Ag2VAsO6 [#2], Hf dopant on a vanadium site (Hf_V), 1 in 4 | r2SCAN meta-GGA (remark: doubtful) | ΔE_sub: -1.23 eV